Computed values

O-site C (CO) in m-zirconium oxide (on the O site with 3 Zr neighbours at a mean 2.09 Å, net spin 0 μB at charge +6 and 1 μB at charge +5) was studied in DD-r2SCAN (remark: it has rearranged away from the named sites; one charge is never the lowest (negative U); an unsure charge correction; such values missed their lab check), where its emission width at 0 K (electron capture at charge +6) equals 0.45 eV.
gaseous MnMe(CO)4 (name: tetracarbonyl(methyl)manganese) was studied in binary-encounter-Bethe (BEB) theory on G0W0 levels//ωB97X-D3(BJ) (remark: not checked against measurements), where its total electron-impact ionization cross section at 10 eV equals 0.353 Å², its total electron-impact ionization cross section at 12 eV equals 0.983 Å², its total electron-impact ionization cross section at 15 eV equals 2.07 Å², its total electron-impact ionization cross section at 20 eV equals 5.42 Å², its total electron-impact ionization cross section at 30 eV equals 11.4 Å² and its total electron-impact ionization cross section at 50 eV equals 17.0 Å².
Within PBEsol on HSE06 geometries, a pair made of Hf-site W and Hf-site Sr (WHf–SrHf) in ordered Hf0.5Zr0.5O2 (Pc) (polar orthorhombic phase, Hf and Zr in alternate (001) planes, charge +1, spin 1/2, about C1 symmetry, nucleus: W with 7 O at 1.77 to 2.30 Å, part of the defect, 3.77 Å from the atom with the most spin) (remark: transition-metal guests' couplings missed their lab check; this charge is never the stable one; the isotropic part lacks core polarization) is found to have an axial ¹⁸³W hyperfine coupling b (A∥ = a + 2b) of 0.02 MHz.
Bi on Ga's site in wurtzite GaN (P63mc) (charge +2, no free-carrier scattering, 1e20 defects/cm³, averaged over directions) was studied in r2SCAN + T-matrix and Boltzmann transport (remark: this method missed its lab check on dopants that give free carriers; the defect's scattering is probably a little low), where its lattice thermal conductivity at 300 K (with only the defect's force-constant change) equals 165 W/(m K).
an intermediate of the gas-phase protolysis Sc(Me-amd)Cp2 + HCl → ScCp2Cl + HMe-amd (singlet, whose only reacting bonds are the old Sc-N and the new H-N; HMe-amd: N,N'-dimethylacetamidine, Me-amd: N,N'-dimethylacetamidinate) was studied in ωB97M-V//ωB97X-D3(BJ) (remark: not checked against measurements), where its enthalpy at 298 K relative to the separated reactants equals -38.4 kJ/mol.
An O atom (bonded to 2 In and 1 Ga at 1.81 to 2.17 Å) in amorphous phase of In-Ga-Zn-O with 2:1:1 cation stoichiometry (defect-free, quenched sample 8) was studied in r2SCAN meta-GGA (remark: such values missed their lab check; a learned potential made the glass), where its quadrupole coupling C_Q of ¹⁷O equals 4.64 MHz and its field-gradient asymmetry η equals 0.39.
Within DD-PBE0 on HSE06 geometries, Y on Al's site next to Zr on Al's site in wurtzite AlN (P63mc) (charge -1, spin 1, about Cs symmetry, nucleus: Al with 4 N at 1.83 to 1.90 Å, 3.2 Å from the atom with the most spin, mean of 2 alike) (remark: sensitive to the k-mesh; the isotropic part lacks core polarization) is found to have an isotropic ²⁷Al hyperfine coupling a of 13.4 MHz and an axial ²⁷Al hyperfine coupling b (A∥ = a + 2b) of 0.85 MHz.
the reaction Al(iPr-amd)(CH3)2* → Al(CH3)2* + iPr-amd* on Al/Cu-terminated θ-CuAl2(101) (iPr-amd: N,N'-diisopropylacetamidinate) was studied in harmonic transition-state theory on RPBE//rev-vdW-DF2 (remark: the reactant is unbound in this method, so this means little), where its log10 of the forward rate constant in s⁻¹ (200 °C) equals 10.9, its log10 of the forward rate constant in s⁻¹ (300 °C) equals 11.2 and its log10 of the forward rate constant in s⁻¹ (400 °C) equals 11.5.